We ran DFT (LDA) on an In dopant on a Si site (site 3 of 4) in 8H-CSi (dopant: In, 3.12%) and found that its calculated largest gap near EF is 1.245 eV and its calculated occupied-unoccupied gap is 0.000 eV. Experimentally, undoped CSi (8H, P63mc) has a band gap of 2.86 eV (indirect, exciton gap).

We ran hybrid DFT (HSE06) on AgAlMg6(100) in I4/mmm (d_slab = 8.9 Å) (remark: doubtful) and found that its electronic DOS in a window of about ±0.2 eV centered on the Fermi energy is 0.326 states/eV per atom.

When BrFOSn2(110) in Cmme (d_slab = 7.7 Å) is calculated with r2SCAN+D3(BJ)-ATM, the surface energy is 0.3 J/m2.

When CNNbTi(001) in C2/m (d_slab = 15.5 Å) is calculated with hybrid DFT (HSE06), the calculated electronic band gap is 0.0 eV.

We ran DFT (r2SCAN) on Rh2Ta in I41/amd and found that its calculated electronic band gap is 0.0 eV.

We ran HSE06+D3(BJ) on a 2D sheet of MgO8Pt3 in R-3m (thickness of 2 layers) and found that its calculated electronic band gap is 0.0 eV.

We ran rVV10 on Mo4NbSSe9 in Cm and found that its cell volume per atom is 21 Å3/atom.

We ran hybrid DFT (HSE06) on Bi2Sr3(0001) in R-3c (d_slab = 10.8 Å) and found that its mean nearest-neighbour distance is 3.244 Å, its extent of the slab's atomic coordinates along the surface normal is 6.863 Å and its smallest interatomic separation is 3.177 Å.

When a N dopant on an O site (site 1 of 3) in double perovskite AlCa2O6Ta (1 out of 24) is calculated with hybrid DFT (HSE06), the substitution energy E_sub is 5.6 eV.

We ran DFT (r2SCAN) on the (110) surface of Ta2MnFe in Fm-3m (4.3 Å film) and found that its net spin moment is 0.6 μB per atom.

When a Sb dopant on a Bi site in BiNi2Sc4Zr in Fmmm (1 out of 4) is calculated with optB86b-vdW (remark: doubtful: it includes the strain energy of another functional's geometry), the substitution energy E_sub is -0.7 eV.

We ran DFT (LDA) on Al4SeS5 in Cm and found that its hole effective mass (harmonic mean over directions) is 0.726 mₑ and its alloy formation enthalpy from the Cmc21 parent compounds Al2S3 and Al2Se3 is 11.17 meV atom⁻¹.

We ran DFT (r2SCAN) on the (110) surface of TiIrZnGa in F-43m (12.9 Å film) and found that its mean nearest-neighbour distance is 2.575 Å, its extent of the slab's atomic coordinates along the surface normal is 11.95 Å and its smallest interatomic separation is 2.464 Å.

When Ge2LaRh4 in P42/mnm is calculated with DFT (PBEsol), the calculated electronic band gap is 0.0 eV.

When B2 RuAl in Pm-3m is calculated with DFT (PBEsol), the electronic DOS in a window of about ±0.4 eV centered on the Fermi energy is 0.750 states/eV per atom.

We ran vdW-DF on Ir2Ti in Cmmm and found that its electronic DOS in a window of about ±0.2 eV centered on the Fermi energy is 0.658 states/eV per atom.

We ran v2-sregTM on the (110) surface of MoPt4 in I4/mmm (7.7 Å film) and found that its calculated electronic band gap is 0.0 eV.

We ran hybrid DFT (HSE06) on CuO3Si in Pmma (remark: not the ground state) and found that its calculated occupied-unoccupied gap is 3.732 eV and its maximum site-projected spin moment is 0.755 μB.

We ran PET-OMat-S (machine-learned potential) on Mn2Fe4CoNi4Pd in Pmm2 and found that its cell volume per atom is 11 Å3/atom.

We ran hybrid DFT (HSE06) on Au substituting for Pd (site 1 of 4) in Ti2NbPd8 in P-1 (1 in 24) and found that its electronic DOS in a window of about ±0.4 eV centered on the Fermi energy is 0.394 states/eV per atom.

When Mg2RhSr(001) in Cmcm (d_slab = 12.0 Å) is calculated with r2SCAN+SOC, the electronic DOS in a window of about ±0.2 eV centered on the Fermi energy is 0.422 states/eV per atom.

We ran SevenNet-0 (machine-learned potential) on a P dopant on a Sn site in rock-salt SeSn in Fm-3m (1 out of 16) and found that its substitution energy E_sub is 1.3 eV.

We ran rVV10 on AsP3 in P-1 and found that its B0 is 33 GPa.

We ran DFT (r2SCAN) on a neutral Ga antisite on the Si site in BaCaGa2Si2 in P63/mmc (36 atoms per supercell) and found that its mean outward relaxation of the nearest neighbours around the defect is -0.004 Å and its largest displacement of a host atom is 0.101 Å.

We ran HSEsol on CsI3Yb(001) in Pnma (d_slab = 16.6 Å) (remark: 4f levels left out) and found that its calculated electronic band gap is 4.6 eV.

We ran r2SCAN+rVV10 on a 2D sheet of SSeSn in C2/c (thickness of 3 layers) and found that its hole effective mass (harmonic mean over directions) is 0.730 mₑ.

When As substituting for Se (next to 2 Hg and 2 Zn) in CdHg2Zn2Se5 in F222 (1 in 15) is calculated with DFT (r2SCAN), the substitution energy E_sub is 1.7 eV.

When the (11-20) surface of Ba2Pt2Al in R-3m (6.5 Å film) is calculated with PET-MAD-S 1.6 (machine-learned potential), the surface energy is 0.6 J/m2.

When CY3(11-20) in R-3m (d_slab = 5.3 Å) is calculated with DFT (r2SCAN), the mean nearest-neighbour distance is 2.582 Å, the extent of the slab's atomic coordinates along the surface normal is 3.428 Å and the smallest interatomic separation is 2.284 Å.

When HfMgPt2Sb2(110) in I-42d (d_slab = 4.5 Å) is calculated with hybrid DFT (HSE06) (remark: doubtful: it includes the strain energy of another functional's geometry), the surface energy is 1.3 J/m2.

We ran PET-OMAD-S (machine-learned potential) on HfNSnZn in Cmcm and found that its GH is 26.09 GPa, its E_VRH is 69.36 GPa, its highest Γ-point phonon frequency of the simulation cell is 560.0 cm^-1, its isotropic Poisson ratio (VRH) is 0.330, its vL (polycrystal) is 3.416 km/s and its S-wave velocity of the polycrystalline material is 1.723 km/s.

We ran DFT (PBEsol) on a neutral Sr vacancy (site 2 of 2) in Sr3Ta2TiO9 in P-3m1 (30-atom cell) and found that its electronic DOS in a window of about ±0.4 eV centered on the Fermi energy is 0.199 states/eV per atom.